According to DFT (PBEsol), MnCaSb₂ in P4/nmm (+3% biaxial strain in the (001) plane, other dimensions held) has a net spin moment of 0.00 μB per atom.
At the r²SCAN+SOC level, YVNi4 in F-43m (remark: not the ground state) shows a net spin moment of 0.43 μB per atom.